DFT results

When the yttrium ruthenium boride YRuB2 (space group Pnma, orthorhombic) is calculated with PBEsol, the average linear CTE at 300 K from full quasi-harmonic PBEsol calculations is 7.3 ppm/K and the fraction of the positive thermal expansion canceled by negative-Grüneisen modes at 300 K (PBEsol) is 0.0 %.

We ran r²SCAN+D4 on metavanadic acid (VO2(OH)) (space group Cc, monoclinic) and found that its ΔH_f is -2.0 eV atom⁻¹.

When iridium ditelluride (IrTe2) (space group C2/m, monoclinic) is calculated with r²SCAN+rVV10, the ΔH_f is -0.3 eV atom⁻¹.

We ran r2SCAN on MgGa8 (space group I4/mmm) and found that its theoretical band gap is 0.0 eV.